First-principles data

the gas-phase dissociation HfOI2⁺ → HfI2⁺ + O
functional: ωB97M-V//ωB97X-D3(BJ)
remark: not checked against measurements
reaction energy for dissociation at 0 K: 5.34 eV

clean (0001) surface of ruthenium, reaction Mo(MeCp)(CO)2(NO) → Mo(MeCp)(CO)(NO)* + CO* (Mo(MeCp)(CO)2(NO) = dicarbonyl(methylcyclopentadienyl)(nitrosyl)molybdenum), 1.01 nm² cell, gas at 10 Pa
functional: transition-state theory on r²SCAN+rVV10
remark: this method missed its lab check on sticking probabilities; a structure isn't fully relaxed
common logarithm of the net per-site reaction rate in s⁻¹ at 150 °C, competition from other reactions ignored: 4.2
common logarithm of the net per-site reaction rate in s⁻¹ at 250 °C, competition from other reactions ignored: 4.1
common logarithm of the net per-site reaction rate in s⁻¹ at 350 °C, competition from other reactions ignored: 4.1
common logarithm of the net per-site reaction rate in s⁻¹ at 450 °C, competition from other reactions ignored: 4.0

amorphous multicomponent oxide with In, Ga and Zn cations in a mole ratio of 1:1:4, nearest metal to an H on metal at an O vacancy holding one H (charge +1)
functional: LAK on r²SCAN geometries
remark: such values missed their lab check; a learned potential made the glass; some sites include a lasting rearrangement of the glass
largest magnitude of the ⁷¹Ga quadrupole coupling constant C_Q over 5 sites where the metal is Ga: 31.1 MHz
1σ dispersion of the absolute quadrupole coupling constant C_Q of gallium-71 over 5 sites occupied by gallium: 8.1 MHz

wurtzite-structure Al0.75Sc0.25N containing 4.17 at.% zinc and 4.17 at.% hafnium relative to total cations, stress-free, one quasi-random Al32Sc12Hf2Zn2N48 cell
functional: r²SCAN+rVV10
average effective coordination number of Zn: 3.9
mean bond length of zinc atoms: 2.044 angstrom
average effective coordination number of N: 3.8
mean bond length of nitrogen atoms: 1.942 angstrom

amorphous In-Ga-Zn oxide (In:Ga:Zn = 2:2:1), O atom (bonded to 2 In and 2 Ga at 1.88 to 2.43 Å), defect-free, quenched sample 3
functional: HSE06 on r²SCAN geometries
remark: such values missed their lab check; a learned potential made the glass
¹⁷O NMR quadrupolar coupling parameter C_Q: 1.21 MHz

NH2/H-terminated Si(100)-(2×1) (one of each per dimer, all NH2 on the same side of the dimer row), reaction N-H* + AlMe2(OiPr) → N-AlMe(OiPr)* + CH4 (first ligand exchange), 1.18 nm² cell
functional: r²SCAN+rVV10
saddle-point distance R(H···C) of the bond formed in the reaction: 1.44 angstrom
saddle-point distance R(Al···N) of the bond formed in the reaction: 1.90 angstrom
TS bond length of the scissile N-H bond: 1.34 angstrom
TS bond length of the scissile Al-C bond: 2.15 angstrom
saddle-point imaginary-mode frequency (lower bound): 1390 cm^-1

bare Mo(110), reaction Mo(PhEt)2 → Mo(PhEt)* + PhEt* (Mo(PhEt)2 = bis(ethylbenzene)molybdenum) at a full inhibitor layer of butanethiol (bound by BuSH → C4H9S* + ½ H2; 5.9 per nm²), less one molecule per cell,, 1.54 nm² cell
functional: optB88-vdW//r²SCAN+rVV10
remark: not checked against measurements; a structure isn't fully relaxed; from a constrained structure, not a true saddle; the inhibitors move aside, over an unknown barrier
E_TS relative to the separated reactants: 8.02 eV
change in transition-state energy on inhibition, inhibited minus uninhibited, most favourable site on each surface: 10.95 eV

neutral Si–N hydrolysis of Si(NH2)2F-NHSiH3 (Si3N4 cluster model) in water, 4 further explicit waters, in pure water, associative path
functional: r²SCAN-D4/SMD//B3LYP-D4
remark: this method missed its lab check; in ωB97M-V/SMD it lies below a neighboring minimum, so is no barrier from that side
ΔG(separated reactants → TS2) at 25 °C (H transfer): 35.6 kJ mol⁻¹
relative free energy of TS3 (2 H transfers, 25 °C, isolated reactants = 0): 28.7 kJ mol⁻¹
G_rel (TS5, H transfer, 25 °C, zero at separated reactants): 7.2 kJ mol⁻¹

wurtzite-structure Ga0.75Sc0.25N with 12.5% anion-site occupancy by oxygen and 4.17% charge-compensating metal-site vacancies, stress-free, one quasi-random Ga34Sc12N42O6 cell, uniform polarization reversal through the layered hexagonal structure
functional: DFT-PBEsol
remark: the same calculation in r2SCAN+rVV10 missed its lab check; real films switch at far lower fields
theoretical intrinsic coercivity from the steepest slope of the polarization-reversal path, forward: 24.4 MV/cm
intrinsic coercive field from the maximum slope of the switching path, backward: 24.0 MV/cm

amorphous Si3N4 with F and NH surface densities of 4.3 and 4.3 nm⁻², respectively, reaction F* + HfCl4 → Cl* + HfFCl3, 1.16 nm² cell
functional: r²SCAN+rVV10
remark: not checked against measurements; its edge-sharing tetrahedra may be unusually reactive; one patch of a glass that a learned potential made; the slab has a lower form
E(adsorbed products) − E(separated reactants): -0.62 eV
overall reaction energy, separated reactants to separated products: 0.35 eV
by-product desorption energy: 0.97 eV

unsupported 6-cation-layer (010) slab cleaved from ferroelectric o-ZrO2 (Pca21), polar axis c, with 4 H2O taken up on each face per 27 Å² cell
functional: r²SCAN on r²SCAN+rVV10 geometries
remark: not checked against measurements
formation energy relative to monoclinic P21/c bulk and gas-phase H2O at 0 K: -193.3 meV per cation
energy of the parent bulk crystal relative to the bulk monoclinic (P21/c) phase: 50.0 meV per cation

CH3OH(ads) → CH3(ads) + OH(ads) on γ-TiAl(110) with Al termination
functional: r²SCAN+rVV10//rev-vdW-DF2
remark: the same calculation in rev-vdW-DF2 missed its lab check; the energy of spin polarization is rev-vdW-DF2's; the program warned about an electronic state; the slab's lower magnetic state isn't used
barrier height from the adsorbed reactant to the transition state: 1.25 eV
transition-state level on the energy profile, with the gas-phase reactant as zero: 0.44 eV

the reaction CHOH* → CH* + OH* on Si-terminated C49-TiSi2(021) (axes a < c < b)
functional: r²SCAN+rVV10//rev-vdW-DF2
remark: the same calculation in rev-vdW-DF2 missed its lab check
barrier height from the adsorbed reactant to the transition state: 0.66 eV

gas-phase dissociative ionization e⁻ + IrMeCl3 → IrMeCl2 + Cl⁺ + 2 e⁻
functional: PBE0-D3(BJ)//ωB97X-D3(BJ)
remark: not checked against measurements
thermochemical onset at 0 K: 15.42 eV

gas-phase reaction RuH2(PF3)4 → Ru(PF3)4 + H2
functional: r²SCAN-D4//PBE0-D3(BJ)
remark: not checked against measurements
ΔH_298K of reaction: 151.4 kJ mol⁻¹

the reaction Mo(N(CH3)2)3N* → Mo(N(CH3)2)3* + N* on Mo/N-terminated β-Mo2N(001)
functional: harmonic transition-state theory on r²SCAN+rVV10//rev-vdW-DF2
remark: the same calculation in rev-vdW-DF2 missed its lab check on barriers; no saddle, as the path falls straight to the products
lg(k_fwd/s⁻¹) at 200 °C: 2.8
lg(k_fwd/s⁻¹) at 300 °C: 4.5
lg(k_fwd/s⁻¹) at 400 °C: 5.7
log10 of the reverse rate coefficient in s⁻¹ per surface site at 300 °C, for unit coverages of the reacting species: 4.7

interstitial Na atom in fluorinated silicate glass (SiOF) containing 7% F, charge +1, mean over cells
functional: DFT-r2SCAN
remark: the glass is a bond-switching model
q_Bader(Na) at the migration saddle: 0.92 e
M_tot (migration transition state): 0 Bohr magnetons
Na nearest-neighbor distance at the top of the migration barrier: 2.18 angstrom
strain energy of the amorphous host at the migration saddle point: 0.48 eV

amorphous multicomponent oxide with In, Ga and Zn cations in a mole ratio of 4:2:3, O atom (bonded to 2 In and 1 Zn; 3.22 Å from the defect) at an O vacancy holding one H (charge +1; as H on metal; the missing O was bonded to 1 In, 1 Ga and 1 Zn; nearest metals Ga at 1.8 Å, In at 2.1 Å, Zn at 2.4 Å, In at 3.2 Å and Zn at 3.3 Å)
functional: DFT-r2SCAN
remark: not checked against measurements; a learned potential made the glass; without the cell's charged background, about 0.2 eV higher per unit of positive charge; with the core hole its sign may differ
initial-state O 1s core-level shift (CLS) from the mean O binding energy in the defect-free film: -0.14 eV
initial-state oxygen 1s core-electron binding energy minus that of the same atom without the defect: 0.21 eV

reaction Ti(NH2)CpCl2* + H* → Ti(NH2)CpCl* + HCl* on N/Ti-terminated TiN(100)
functional: optB88-vdW//rev-vdW-DF2
remark: the same calculation in rev-vdW-DF2 missed its lab check; only an estimate, as no saddle converged; a reactant or product has no intact minimum
barrier height from the separately adsorbed reactants: 2.70 eV

perovskite-phase PrScO3, stress-free, space group Pnma, pseudocubic axes a ≤ b ≤ c, single domain at 0 K and fixed strain
functional: DFT (LDA)
static relative permittivity ε_r (lowest principal value): 22.3
intermediate principal static dielectric constant: 23.6
ε_static (largest eigenvalue): 25.8

gaseous MoI3
functional: PBE0-D3(BJ)
r(Mo-I) between the central atom and the ligand: 2.579 angstrom
IAO partial charge of the central Mo atom: 0.71 e
net atomic charge of the central molybdenum atom by Bader partitioning: 1.13 e

a-In-Zn-O (cation ratio In:Zn = 1:3), O atom (bonded to 1 In and 3 Zn; to 4 Zn without the defect; 2.29 Å from the defect) at an O vacancy (charge 0; the missing O was bonded to 1 In and 3 Zn; nearest metals Zn at 1.8 Å, Zn at 1.8 Å, Zn at 1.8 Å, In at 2.2 Å and Zn at 3.1 Å)
functional: HSE06 on r²SCAN geometries
remark: such values missed their lab check; a learned potential made the glass; includes a lasting rearrangement of the glass
¹⁷O NMR quadrupolar coupling parameter C_Q: 1.75 MHz

bare GaAs(110) following chlorine adsorption, 1.5 × 10¹⁴ cm⁻² Cl added, 1.35 nm² cell
functional: r²SCAN+rVV10
remark: this method missed its lab check on level shifts
HOMO level of the slab relative to vacuum: -5.59 eV
conduction band minimum of the slab relative to vacuum: -4.43 eV

dissociation of an isolated CH3CHFCH3 molecule into CH3CFCH3 and H⁻ upon capture of a free electron, parent molecule: 2-fluoropropane
functional: CCSD(T)//ωB97X-D3(BJ)
remark: not checked against measurements
thermochemical onset at 0 K: 3.44 eV

hydroxylated α-Al2O3(0001), with 15.3 bridging OH per nm², after adsorbing 5.8 HF per nm², removal of one surface atom as H2O(g), 1.37 nm² cell
functional: rev-vdW-DF2//r²SCAN+rVV10
remark: not checked against measurements; a rebuilt layer, which a real surface needn't reach; an upper bound
energy of removal at the most favourable site found, using surface ligands where any are needed: 0.78 eV

the aqueous cleavage of the Ge-O bond of Ge(OH)3-OGe(OH)3 (a cluster model of GeO2) by HF2⁻, 3 further explicit waters, etchant at 1 mol/L, associative path
functional: PBE0-D3(BJ)/SMD//B3LYP-D4
remark: this method missed its lab check
Gibbs energy ΔG of the post-reactive complex relative to the reactants at infinite separation (25 °C): 3.8 kJ mol⁻¹

LuSi (lutetium monosilicide) (Cmcm), r2SCAN structure, axes c < a < b
functional: PBEsol + Boltzmann transport with a constant relaxation time
remark: the same calculation in r2SCAN missed its lab check on Hall coefficients for a constant mean free path; so anisotropic that a polycrystal's value can lie far from the mean
normal Hall coefficient at 295 K (low field along a, negative for n-type conduction): 0.614 ×10⁻¹⁰ m³/C
low-field ordinary Hall constant at 295 K for a field applied along the b direction (positive if hole-like): 2.79 ×10⁻¹⁰ m³/C
ordinary weak-field Hall coefficient at 295 K with the field along the c axis (negative for electron-like carriers): 5.46 ×10⁻¹⁰ m³/C
directional mean of the ordinary Hall coefficient for ω_cτ ≪ 1 at 295 K (R_H < 0 for electrons): 2.96 ×10⁻¹⁰ m³/C

a-SiO2 (4.1 OH/nm²), reaction O-H* + Hf(MeCp)2Me(OMe) → O-Hf(MeCp)2Me* + MeOH (Hf(MeCp)2Me(OMe) = methoxo(methyl)bis(methylcyclopentadienyl)hafnium) at a full inhibitor layer of bis(dimethylamino)dimethylsilane (bound by SiMe2(NMe2)2 + H* → SiC4H12N* + C2H7N; 2.1 per nm²), less one molecule per cell,, 1.45 nm² cell, gas at 10 Pa
functional: transition-state theory on HSE06-D3(BJ)//r²SCAN+rVV10
remark: not checked against measurements; one patch of a glass that a learned potential made; the reference layer relaxed to a lower form; the slab has a lower form; with estimated vibrations
Arrhenius activation energy referenced to the adsorbed state at 250 °C: 0.73 eV
log10[k(250 °C)/s⁻¹] for the adsorbed precursor state reacting: 4.1
log10(k_rev/s⁻¹) at 250 °C: 11.6
log10 of the probability of reaction per gas-surface collision at 250 °C: -5.8

one Ga atom on a substrate-free GaSe single layer with an isolated Se vacancy in the uppermost Se plane
functional: r²SCAN+rVV10
remark: not checked against measurements; may not be converged; a trap on the path costs more to leave
ΔE‡ for downward passage through the sheet, relative to the landing site on the upper face: 2.40 eV
E_a for penetration of the sheet from below, from the landing site: 2.05 eV

4H-SiC (P63mc), interstitial N, with the pure elements as reservoirs
functional: rev-vdW-DF2 with HSE06 band edges
remark: a lower state may be missing; not checked against measurements
formation energy with the Fermi level at midgap: 4.00 eV
stable charge state q at midgap E_F: 0.00 e

c-boron nitride, C substitutional on N (C_{N}), charge +1, atom: N with 4 B at 1.51 to 1.62 Å, 2.6 Å from the defect
functional: r²SCAN ΔSCF
remark: such values missed their lab check; less sure, as charge may have moved towards the hole
N 1s core-level shift relative to the perfect crystal: 0.69 eV
final-state relaxation contribution to the N 1s BE shift from the perfect-lattice value: -0.35 eV

gas-phase PbI3 fragmenting into PbI2 and atomic iodine
functional: r²SCAN-D4//ωB97X-D3(BJ)
remark: not checked against measurements
bond dissociation energy at 0 K: 0.77 eV